Calculated properties

According to optB88-vdW//rev-vdW-DF2, NbCl5 on the N(CH3)2-modified NbSi2(10-12) slab (silicon termination, initial N(CH3)2 surface density 3.3 per nm²) (slab area 1.53 × 10⁻¹⁴ cm² per cell) (remark: the same calculation in rev-vdW-DF2 missed its lab check on clean surfaces; the layer rearranges into a higher form than its reference, and a lower one may exist; it may split as it lands; the search may have missed a lower arrangement of the layer) has a change in adsorption energy from the clean surface (positive if weaker) of 0.92 eV.

According to rev-vdW-DF2, AlClI2 on Al/Co-terminated CoAl(110) in the presence of preadsorbed chlorine (6.6 × 10¹⁴ atoms/cm²) (slab area 0.91 × 10⁻¹⁴ cm² per cell) (remark: this method missed its lab check on clean surfaces; the layer rearranges into a higher form than its reference, and a lower one may exist; an adsorbate has partly split; an adsorbed state may be short-lived) has a change in adsorption energy from the clean surface (positive if weaker) of 2.53 eV.

At the optB88-vdW//rev-vdW-DF2 level, Al(CH3)2Cl adsorbed on Al/Sc-terminated Al3Sc(111) precovered with 2.5 (MeCp) per nm² (slab area 2.03 × 10⁻¹⁴ cm² per cell) (remark: the same calculation in rev-vdW-DF2 missed its lab check on clean surfaces; the surface itself rearranges; the layer rearranges into a higher form than its reference, and a lower one may exist; an adsorbed state may be short-lived; may include a further rebuilding of the surface; the clean surface's cell may differ in width) shows a change in adsorption energy from the clean surface (positive if weaker) of 0.48 eV.

According to optB88-vdW//rev-vdW-DF2, COOH on (0001)-oriented ruthenium with a preadsorbed MeCp density of 1.9 × 10¹⁴ cm⁻² (slab area 1.59 × 10⁻¹⁴ cm² per cell) (remark: the same calculation in rev-vdW-DF2 missed its lab check on clean surfaces; the clean surface's cell may differ in width) has a change in adsorption energy from the clean surface (positive if weaker) of -0.18 eV.

At the r2SCAN+rVV10//rev-vdW-DF2 level, CHOH on Mo(321) precovered with 1.2 ethylbenzene molecules per nm² (1.67 nm² cell, PhEt: ethylbenzene) (remark: the same calculation in rev-vdW-DF2 missed its lab check on clean surfaces; the clean surface's cell may differ in width) shows a change in adsorption energy from the clean surface (positive if weaker) of -0.08 eV.

At the RPBE//rev-vdW-DF2 level, SiH3SiH2 adsorbed on Co/Si-terminated CoSi(100) precovered with 1.9 (Cp) per nm² (1.56 nm² cell) (remark: the same calculation in rev-vdW-DF2 missed its lab check on clean surfaces; the clean surface's cell may differ in width) shows a change in adsorption energy from the clean surface (positive if weaker) of 0.14 eV.

At the rev-vdW-DF2 level, Ir(MeCp)(chd) adsorbed on Ir(211) precovered with 7.7 CO per nm² (1.82 nm² cell, chd: 1,3-cyclohexadiene) (remark: this method missed its lab check on clean surfaces; an adsorbate's ring lies on the surface, and has nearly left its metal; an adsorbed state may be short-lived) shows a change in adsorption energy from the clean surface (positive if weaker) of 3.18 eV.

According to optB88-vdW//rev-vdW-DF2, SiH3SiH2 adsorbed on Si-terminated Mo3Si(110) precovered with 8.9 Si per nm² (1.35 nm² cell) (remark: the same calculation in rev-vdW-DF2 missed its lab check on clean surfaces; an adsorbate has partly split) has a change in adsorption energy from the clean surface (positive if weaker) of 0.78 eV.

According to optB88-vdW//rev-vdW-DF2, Ni(tmeda)Cl2 adsorbed on Ni/Si-terminated NiSi(111) precovered with 5.2 CH3 per nm² (1.54 nm² cell, tmeda: tetramethylethylenediamine) (remark: the same calculation in rev-vdW-DF2 missed its lab check on clean surfaces; it may split as it lands; it binds differently on the clean surface) has a change in adsorption energy from the clean surface (positive if weaker) of 1.53 eV.

According to r2SCAN+rVV10//rev-vdW-DF2, Al(CH3)2 on Al/Ni-terminated NiAl(110) + 1.2 iPr-amd/nm² precoverage (1.64 nm² cell, iPr-amd: N,N'-diisopropylacetamidinate) (remark: the same calculation in rev-vdW-DF2 missed its lab check on clean surfaces; the clean surface's cell may differ in width) has a change in adsorption energy from the clean surface (positive if weaker) of 0.09 eV.

According to rev-vdW-DF2, Ni(CH2CHCH2)Cp adsorbed on Ni-terminated δ-Ni2Si(100) (axes b < a < c) precovered with 1.9 CH2CHCH2 per nm² (slab area 1.05 × 10⁻¹⁴ cm² per cell) (remark: this method missed its lab check on clean surfaces; it binds differently on the clean surface) has a change in adsorption energy from the clean surface (positive if weaker) of 1.22 eV.

According to rev-vdW-DF2, TiCpCl3 adsorbed on Al-terminated γ-TiAl(110) precovered with 5.8 C2H5 per nm² (1.37 nm² cell) (remark: this method missed its lab check on clean surfaces; the surface itself rearranges; may include a further rebuilding of the surface; it binds differently on the clean surface) has a change in adsorption energy from the clean surface (positive if weaker) of 0.35 eV.

At the RPBE//rev-vdW-DF2 level, SiH3SiH2 on the PF3-modified CoSi2(111) slab (silicon termination, initial PF3 surface density 1.8 per nm²) (slab area 1.12 × 10⁻¹⁴ cm² per cell) (remark: the same calculation in rev-vdW-DF2 missed its lab check on clean surfaces; an adsorbed state may be short-lived; a bond is so stretched that an adsorbate may be little more than its pieces) shows a change in adsorption energy from the clean surface (positive if weaker) of 0.37 eV.

At the optB88-vdW//rev-vdW-DF2 level, CH3CH2OH on acac-precovered Rh(111) (1.9 acac/nm²) (1.57 nm² cell, acac: acetylacetonate) (remark: the same calculation in rev-vdW-DF2 missed its lab check on clean surfaces; the clean surface's cell may differ in width) shows a change in adsorption energy from the clean surface (positive if weaker) of -0.20 eV.

According to RPBE//rev-vdW-DF2, SiH3 adsorbed on Si-terminated IrSi(011) (axes b < a < c) precovered with 8.9 Cl per nm² (1.57 nm² cell) (remark: the same calculation in rev-vdW-DF2 missed its lab check on clean surfaces; an adsorbed state may be short-lived) has a change in adsorption energy from the clean surface (positive if weaker) of 0.70 eV.

According to RPBE//rev-vdW-DF2, SiH3SiH2 at Si-terminated MoSi2(112) (tetragonal polymorph) precovered by 2.4 (CH3)3CN per nm² (slab area 1.65 × 10⁻¹⁴ cm² per cell) (remark: the same calculation in rev-vdW-DF2 missed its lab check on clean surfaces; the clean surface's cell may differ in width) has a change in adsorption energy from the clean surface (positive if weaker) of 0.99 eV.

According to rev-vdW-DF2, a TiCl4 adsorbate on Al-terminated Al3Ti(110) bearing 10.0 Cl atoms nm⁻² (slab area 1.4 × 10⁻¹⁴ cm² per cell) (remark: this method missed its lab check on clean surfaces; the surface itself rearranges; an adsorbed state may be short-lived; the layer has a lower arrangement that the search missed; may include a further rebuilding of the surface; it binds differently on the clean surface) has a change in adsorption energy from the clean surface (positive if weaker) of 1.95 eV.

At the optB88-vdW//rev-vdW-DF2 level, the C adatom on Si-precovered tetragonal WSi2(112) (Si termination plus 14.5 Si adatoms/nm²) (slab area 1.24 × 10⁻¹⁴ cm² per cell) (remark: the same calculation in rev-vdW-DF2 missed its lab check on clean surfaces; the surface itself rearranges; the search may have missed a lower arrangement of the layer) shows a change in adsorption energy from the clean surface (positive if weaker) of -1.31 eV.

According to r2SCAN+rVV10//rev-vdW-DF2, Cu(hfac)(cod) adsorbed on Al-terminated θ-CuAl2(001) precovered with 15.9 Al per nm² (1.83 nm² cell, cod: 1,5-cyclooctadiene, hfac: hexafluoroacetylacetonate) (remark: the same calculation in rev-vdW-DF2 missed its lab check on clean surfaces; the surface itself rearranges; a bond is so stretched that an adsorbate may be little more than its pieces; an adsorbed state may be short-lived; it may split as it lands; the clean surface was searched harder than the layer) has a change in adsorption energy from the clean surface (positive if weaker) of 0.19 eV.

According to optB88-vdW//rev-vdW-DF2, RuF5 adsorbed on Ru/Si-terminated CsCl-type RuSi(110) precovered with 10.3 H per nm² (0.97 nm² cell) (remark: the same calculation in rev-vdW-DF2 missed its lab check on clean surfaces; the layer rearranges into a higher form than its reference, and a lower one may exist; it may split as it lands; an adsorbed state may be short-lived) has a change in adsorption energy from the clean surface (positive if weaker) of -0.01 eV.

At the RPBE//rev-vdW-DF2 level, Si2H6 adsorbed on Si-terminated MnP-type RhSi(011) (axes b < a < c) precovered with 4.4 CH2CHCH2 per nm² (slab area 1.58 × 10⁻¹⁴ cm² per cell) (remark: the same calculation in rev-vdW-DF2 missed its lab check on clean surfaces; an adsorbed state may be short-lived; it binds differently on the clean surface) shows a change in adsorption energy from the clean surface (positive if weaker) of 0.09 eV.

At the RPBE//rev-vdW-DF2 level, Si3H8 on the CH3O-modified TaSi2(10-12) slab (silicon termination, initial CH3O surface density 7.9 per nm²) (slab area 1.53 × 10⁻¹⁴ cm² per cell) (remark: the same calculation in rev-vdW-DF2 missed its lab check on clean surfaces; the surface itself rearranges; the layer rearranges into a lower form than its reference; an adsorbed state may be short-lived; it may split as it lands; the layer has a lower arrangement that the search missed; the search may have missed a lower arrangement of the layer; may include a further rebuilding of the surface; the clean surface was searched harder than the layer; it binds differently on the clean surface) shows a change in adsorption energy from the clean surface (positive if weaker) of 0.33 eV.

At the optB88-vdW//rev-vdW-DF2 level, H2O adsorbed on the mixed aluminum/rhodium-terminated (110) face of RhAl already covered with 6.9 Al(CH3) species per square nanometer (slab area 1.01 × 10⁻¹⁴ cm² per cell) (remark: the same calculation in rev-vdW-DF2 missed its lab check on clean surfaces; it binds differently on the clean surface) shows a change in adsorption energy from the clean surface (positive if weaker) of 0.36 eV.

According to optB88-vdW//rev-vdW-DF2, atomic H adsorbed on Al-terminated RuAl(100) precovered with 3.1 (Cp) per nm² (slab area 1.61 × 10⁻¹⁴ cm² per cell) (remark: the same calculation in rev-vdW-DF2 missed its lab check on clean surfaces; the clean surface's cell may differ in width) has a change in adsorption energy from the clean surface (positive if weaker) of -0.08 eV.

At the r2SCAN+rVV10//rev-vdW-DF2 level, SiH4 on CH3-covered C54 TiSi2(111) (Si-terminated, initially 10.3 CH3/nm²) (slab area 1.36 × 10⁻¹⁴ cm² per cell) (remark: the same calculation in rev-vdW-DF2 missed its lab check on clean surfaces; the surface itself rearranges; a pose with a barely broken bond is lower; an adsorbed state may be short-lived; the layer has a lower arrangement that the search missed; may include a further rebuilding of the surface) shows a change in adsorption energy from the clean surface (positive if weaker) of -0.03 eV.